| formula | case | theory | remark | result |
|---|---|---|---|---|
| SF4 adsorbed on bare Ru(0001) | coverage 0.99 per nm², intact | r²SCAN+rVV10 | at best metastable, as a reacted form is lower in r2SCAN+rVV10 | shortest bond from adsorbate S to surface Ru 2.36 Å; shortest bond from adsorbate F to surface Ru 2.18 Å; largest change in S-F bond length on adsorption 0.182 Å |
| H2S adsorbed on bare RuO2(110) | coverage 0.85 per nm², intact | vdW-DF2 | at best metastable, as a reacted form is lower in r2SCAN+rVV10 | shortest bond from adsorbate S to surface Ru 2.55 Å |